NaMgVO4 (Pnma); NEVPT2; Ni(II) ³T2 crystal-field band energy 0.81 eV; E(³T_1(F)) of Ni²⁺ 1.45 eV; Ni²⁺ ³T_1(P) band position 3.11 eV
orthorhombic Ba2 Ga1 O5 Sc1 (Imma), ion: Ni2+, site: Sc; NEVPT2; Ni(II) ³T2 crystal-field band energy 0.81 eV; E(³T_1(F)) of Ni²⁺ 1.46 eV; Ni²⁺ ³T_1(P) band position 3.16 eV